transition-state theory on ωB97M-V//PBE0-D3(BJ) gives the gas-phase reaction TiCp2Cl2 + H2 → TiCpHCl2 + CpH (remark: not checked against measurements) a lg(k′/s⁻¹) at 200 °C and 100 Pa coreactant partial pressure, pseudo-first-order of -16.8, a lg(k′/s⁻¹) at 300 °C and 100 Pa coreactant partial pressure, pseudo-first-order of -13.1 and a lg(k′/s⁻¹) at 400 °C and 100 Pa coreactant partial pressure, pseudo-first-order of -10.5.